Simulation summary

Q: What does LAK on r²SCAN geometries give for a Ga atom (bonded to 4 O at 1.85 to 1.89 Å) in a-InGaZnO (In:Ga:Zn = 5:1:6) (undefected host, quenched structure no. 3) (remark: such values missed their lab check; a learned potential made the glass)?
A: The quadrupole interaction constant C_Q of the ⁷¹Ga nucleus is 22.5 MHz.

Task: estimate the r2SCAN result for the F_O–V_O complex in monoclinic hafnium(IV) oxide (space group P2_1/c) (lowest-energy structure taken separately for each charge) (remark: not checked against measurements).
Answer: acceptor level (-/0) above Ev 4.54 eV, ∂(ε(0/-1) − E_VBM)/∂P 11 meV/GPa and rate of change with pressure of EC − ET for the (0/-1) level -6 meV/GPa

Q: What does PBE0-D4//rev-vdW-DF2 give for solid Gd(C12H22NO2)3 (C12H22NO2 has SMILES CCC(C=C([O-])C(C)(C)C)=NCCOC) (molecular crystal, space group P-1, Z = 2 in the primitive cell, hypothetical structure based on the Nd analogue) (remark: the same calculation in rev-vdW-DF2 missed its lab check on differences between like compounds)?
A: The magnitude of the static lattice energy (vibrations neglected) is 146.4 kJ mol⁻¹, the estimated sublimation enthalpy ΔH_sub at 298 K (static ΔE_sub − 2RT) is 141.4 kJ mol⁻¹ and the D4 contribution to ΔE_sub (static) is 186.3 kJ mol⁻¹.

Task: estimate the B2GP-PLYP-D3(BJ)//ωB97X-D3(BJ) result for the gas-phase dissociative ionization e⁻ + SnH(NH2) → Sn(NH2) + H⁺ + 2 e⁻ (remark: not checked against measurements).
Answer: minimum energy thermochemically required for the reaction at 0 K 16.19 eV

Task: estimate the optB88-vdW//rev-vdW-DF2 result for a (101) slab of orthorhombic Ni2Si (dinickel silicide) (space group Pnma) (outer planes as cut: Ni/Ni/Ni/Si at depths of 0.0/0.3/0.4/0.7 Å, axes: 5.0 × 3.7 × 7.0 Å) (remark: not checked against measurements).
Answer: workfunction 5.00 eV
Measurements on Ni2Si (Pnma) find a work function of 4.79 eV (polycrystal).

Q: What does transition-state theory on r²SCAN+rVV10 give for one HF molecule in a-SiCN:H (39 at.% H, Si36N22C28H54) (at one supercell's bottleneck, with a closest H–H contact of 1.88 Å and its centre 1.91 Å from the nearest atom of the empty host) (remark: not checked against measurements; the glass is a bond-switching model; for the intact gas, which may also react with the glass; uncertain by an order of magnitude or more; a real film may be far more permeable)?
A: The decimal logarithm of the permeability P (mol m⁻¹ s⁻¹ Pa⁻¹) of that simulation cell in the dilute-gas limit at 200 °C is -12.1 and the decimal logarithm of the permeability P (mol m⁻¹ s⁻¹ Pa⁻¹) of that simulation cell in the dilute-gas limit at 400 °C is -12.5.

Q: What does LAK ΔSCF on r²SCAN geometries give for an O atom (of a hydroxyl; neighbours In at 2.27 Å (which has 6 O), In at 2.28 Å (6 O), In at 2.62 Å (6 O); H at 0.972 Å; 0.97 Å from the defect) at interstitial H (charge +1; as a hydroxyl; nearest metals In at 2.6 Å, In at 2.6 Å, In at 3.0 Å, Ga at 3.2 Å and In at 3.8 Å) in a-InGaZnO (In:Ga:Zn = 3:1:1) (remark: a learned potential made the glass; without the cell's charged background, about 0.2 eV higher per unit of positive charge)?
A: The oxygen 1s core-level binding energy minus its mean value in the film without defects is 1.90 eV.

Q: What does DD-PBE0 give for one N atom replacing one O atom in amorphous In-Zn oxide (In:Zn atomic ratio 1:3) (on a host O site, original nearest neighbours Zn (1.92 Å), Zn (2.15 Å), In (2.17 Å) and In (2.43 Å)) (remark: a learned potential made the glass; not checked against measurements, and a related check on crystals missed; a single hole may be bound too weakly; one site in one model; includes a lasting rearrangement of the glass)?
A: The donor level (0/+) below Ec is 0.87 eV, the acceptor level (-/0) below Ec is 1.28 eV, the donor level (0/+) above Ev is 1.92 eV and the acceptor level (-/0) above Ev is 1.50 eV.

Task: estimate the B2GP-PLYP-D3(BJ)//ωB97X-D3(BJ) result for the gas-phase dissociative ionization e⁻ + [LiH]2 → LiH⁺ (as loosely held pieces) + LiH + 2 e⁻ (remark: not checked against measurements).
Answer: minimum energy thermochemically required for the reaction at 0 K 9.62 eV

Task: estimate the r2SCAN result for the B_Si–Ge_Si complex in β-trisilicon tetranitride (net charge -1 e) (remark: such values missed their lab check).
Answer: initial-state N 1s core-level binding energy shift relative to the pristine crystal for an atom 0.9 Å from the defect center -0.67 eV, initial-state N 1s core-level binding energy shift relative to the pristine crystal for an atom 1.9 Å from the defect center -0.80 eV, initial-state EB(defective) − EB(pristine) for N 1s, averaged over 2 atoms 2.5 Å from the defect center -0.42 eV, initial-state Si 2p core-level binding energy shift relative to the pristine crystal for an atom 2.6 Å from the defect center -0.67 eV, initial-state EB(defective) − EB(pristine) for N 1s, averaged over 2 atoms 2.7 Å from the defect center -0.92 eV and initial-state N 1s core-level binding energy shift relative to the pristine crystal for an atom 3.1 Å from the defect center -0.38 eV

Q: What does scalar-relativistic r²SCAN give for an isolated pair of neutral S and Os atoms (lowest electronic state found, head-on collision, by centre-of-mass energy) (remark: not checked against measurements; lacks spin-orbit coupling, which matters here)?
A: The distance of closest approach at 1 eV is 1.616 angstrom, the distance of closest approach at 3 eV is 1.564 angstrom, the distance of closest approach at 10 eV is 1.446 angstrom, the distance of closest approach at 30 eV is 1.277 angstrom and the distance of closest approach at 100 eV is 1.044 angstrom.

Task: estimate the HSE06 on r²SCAN geometries result for an O atom (bonded to 1 In and 2 Ga; 3.34 Å from the defect) at an O vacancy (charge +2; the missing O was bonded to 2 In, 1 Ga and 1 Zn; nearest metals Zn at 2.0 Å, In at 2.2 Å, Ga at 2.3 Å, In at 2.6 Å and Zn at 3.1 Å) in a-InGaZnO (In:Ga:Zn = 4:2:3) (remark: such values missed their lab check; a learned potential made the glass).
Answer: ¹⁷O quadrupolar coupling constant C_Q 6.63 MHz

Q: What does harmonic transition-state theory on r²SCAN+rVV10//rev-vdW-DF2 give for the formation of MoH* and H* from MoH2* on the Mo/N-terminated β-Mo2N(001) slab (remark: the same calculation in rev-vdW-DF2 missed its lab check on barriers)?
A: The log10 of the forward rate constant in s⁻¹ at 200 °C is 5.9, the log10 of the forward rate constant in s⁻¹ at 300 °C is 7.3, the log10 of the forward rate constant in s⁻¹ at 400 °C is 8.3 and the log₁₀(k_−1/s⁻¹), reverse step, per site with θ = 1 for each reacting adsorbate, T = 300 °C is 11.6.

Q: What does CCSD(T)//ωB97X-D3(BJ) give for the dissociative attachment of a free electron to WF2Cl2 (gas phase, products WF2Cl⁻ and Cl) (remark: not checked against measurements)?
A: The minimum energy thermochemically required for the reaction at 0 K is 2.22 eV.

Q: What does B3LYP-D4/C-PCM give for the second transition state for Si-N bond cleavage in the silicon nitride cluster model SiF3-N(SiH3)2 by H2SO4 in water (3 further explicit waters, etchant at 1 mol/L, its parts already together, associative path; at this point: H transfer)?
A: The silicon–nitrogen separation along the bond to the leaving group is 1.793 angstrom and the magnitude of the imaginary wavenumber is 1011 1/cm.

Task: estimate the PBEsol at r²SCAN's lattice result for the C_Si–Ti_Si complex in 4H-carborundum (space group P6_3mc) (4H polytype, charge 0, C1 symmetry, local vibrational mode: the 3rd highest of 5 found about its light atoms, in a phonon gap) (remark: its lab check passed, but had no case like this; the defect has a further local mode, which wasn't calculated).
Answer: harmonic frequency ω 707 1/cm